Computed values

At the harmonic transition-state theory on rev-vdW-DF2 level, the reaction MoO2(CH3)Cl* + H* → MoO2Cl* + CH4* on Mo(111) (remark: this method missed its lab check on barriers) shows a lg(k_f/s⁻¹) at 200 °C, site-normalised, unit coverages of 3.8, a lg(k_f/s⁻¹) at 300 °C, site-normalised, unit coverages of 5.6, a lg(k_f/s⁻¹) at 400 °C, site-normalised, unit coverages of 6.8 and a log₁₀(k_−1/s⁻¹), reverse step, per site with θ = 1 for each reacting adsorbate, T = 300 °C of 4.7.
At the harmonic transition-state theory on optB88-vdW//rev-vdW-DF2 level, *CH3C(CH3)CH3 → *CH3C(CH2)CH3 + *H over Ru(10-11) (remark: the same calculation in rev-vdW-DF2 missed its lab check on barriers) shows a log10 k_fwd (s⁻¹) at 200 °C of 12.6, a log10 k_fwd (s⁻¹) at 300 °C of 12.7, a log10 k_fwd (s⁻¹) at 400 °C of 12.7 and a log₁₀(k_−1/s⁻¹), reverse step, per site with θ = 1 for each reacting adsorbate, T = 300 °C of 5.6.
According to harmonic transition-state theory on rev-vdW-DF2, fluorine-assisted abstraction NH3* + F* → NH2* + HF* on Ir(111) precovered with 7.8 F per nm² (in-plane cell area 1.03 nm²) (remark: this method missed its lab check on clean surfaces' barriers; a lower path, on which other bonds change too, may exist; may be too fast, as any rise to the separated fragments isn't counted) has a lg(k_f/s⁻¹) at 200 °C, site-normalised, unit coverages of -4.4, a lg(k_f/s⁻¹) at 300 °C, site-normalised, unit coverages of -1.2 and a lg(k_f/s⁻¹) at 400 °C, site-normalised, unit coverages of 1.0.
At the harmonic transition-state theory on r2SCAN+rVV10//rev-vdW-DF2 level, the reaction cod* → cyclo[CCH2CH2CHCHCH2CH2CH]* + H* on Rh(211) (cod: 1,5-cyclooctadiene) (remark: the same calculation in rev-vdW-DF2 missed its lab check on barriers; the slab's lower magnetic state isn't used) shows a log10 k_fwd (s⁻¹) at 200 °C of 9.8, a log10 k_fwd (s⁻¹) at 300 °C of 10.3, a log10 k_fwd (s⁻¹) at 400 °C of 10.6, a log₁₀(k_−1/s⁻¹), reverse step, per site with θ = 1 for each reacting adsorbate, T = 300 °C of 6.2 and a log10 of the reactive sticking coefficient at 300 °C of 0.0.